Calculated properties

Task: estimate the GLLB-SC result for Zn8S4Se3Te (P3m1).
Answer: electron band mass 0.15 m0

Task: estimate the MACE-MPA-0 (machine-learned potential) result for CaPbZr2O6 (P4/mmm) (remark: without LO-TO splitting).
Answer: highest phonon wavenumber at q = 0 (without LO–TO splitting) 774 cm^-1

Q: What does DFT-LDA give for a 2D sheet of InSb$_{3}$Se$_{2}$Te$_{4}$ (remark: doubtful)?
A: The CBM depth below vacuum is 4.77 eV.

Task: estimate the MS2 result for a 2D sheet of Bi$_{2}$GaSbTe$_{6}$ (on the lattice of Bi2InSbTe6).
Answer: CBM depth below vacuum 4.41 eV

Q: What does HSE03 give for CeCrAsS (P4/nmm, No. 129)?
A: The net spin moment is 0.00 Bohr magnetons per atom.

Q: What does DFT (PBEsol) give for a 2D sheet of PbTiCl$_{3}$I$_{3}$?
A: The CBM depth below vacuum is 5.07 eV.

Q: What does DFT (PBEsol) give for B$_{2}$Nb$_{2}$SO$_{7}$ (Cm, No. 8) (-3% biaxial strain in the (010) plane)?
A: The volume is 9.5 Å^3/atom.

Task: estimate the r2SCAN meta-GGA result for CuPt-type In$_{0.5}$Ga$_{0.5}$P.
Answer: hole effective mass (harmonic mean over directions) 0.209 m0